Calculated properties

HSE06 predicts that the (10-11) surface of MgRh2Bi4 [R-3m] (7.7 Å film) has a density of states N(E) averaged over approximately EF ± 0.2 eV of 0.476 states/eV per atom.
r²SCAN predicts that monoclinic Sn3Pt7 [C2/m, monoclinic] has a density of states N(E) averaged over approximately EF ± 0.2 eV of 0.245 states/eV per atom.
TASK predicts that trigonal Ni3CaSr [P3m1, trigonal] has a density of states N(E) averaged over approximately EF ± 0.2 eV of 0.802 states/eV per atom.
HSE06 gives the (001) surface of V3WCr [C2/m] (17.5 Å film) a density of states N(E) averaged over approximately EF ± 0.2 eV of 0.690 states/eV per atom.
HSE06 predicts that a (110)-oriented surface of monoclinic GaIr2Ti8 [C2/m, monoclinic] (4.1-Å-thick slab) has a density of states N(E) averaged over approximately EF ± 0.2 eV of 0.565 states/eV per atom.
PBEsol gives a (110)-oriented surface of tetragonal Ni4PdSc5 [P4/mmm, tetragonal] (6.7-Å-thick slab) (remark: doubtful) a density of states N(E) averaged over approximately EF ± 0.2 eV of 0.727 states/eV per atom.
r²SCAN gives tetragonal Al5NiRh2Ru2 [P4mm, tetragonal] a density of states N(E) averaged over approximately EF ± 0.2 eV of 0.315 states/eV per atom.
HSE06 predicts that a (001)-oriented surface of orthorhombic Ga2Co [Cmcm, orthorhombic] (12.1-Å-thick slab) has a density of states N(E) averaged over approximately EF ± 0.2 eV of 0.310 states/eV per atom.
HSE06 gives a (100)-oriented surface of monoclinic AuV [P2_1/m, monoclinic] (5.5-Å-thick slab) a density of states N(E) averaged over approximately EF ± 0.2 eV of 0.657 states/eV per atom.
r²SCAN predicts that monoclinic AgOF [C2/m, monoclinic] has a density of states N(E) averaged over approximately EF ± 0.2 eV of 0.728 states/eV per atom.
optPBE-vdW predicts that orthorhombic Ti2GeSi3 [Pmm2, orthorhombic] has a density of states N(E) averaged over approximately EF ± 0.2 eV of 0.494 states/eV per atom.
r2SCAN+SOC predicts that a (001)-oriented surface of tetragonal Nb4TiC4 [I4/m, tetragonal] (6.7-Å-thick slab) (remark: doubtful) has a density of states N(E) averaged over approximately EF ± 0.2 eV of 0.349 states/eV per atom.